DFT results

polar-face SiO2/4H-SiC structure with one Si atom near the interface replaced by C, 6.4 Å into the 4H-SiC from interface 2, the C face, (000-1), of 4H-SiC against SiO2, at a site bonded to 4 C by TASK (remark: one site in one model; shallow levels aren't counted) => charge state of lowest formation energy for E_F from E_v to E_c of 4H-SiC 0.00 e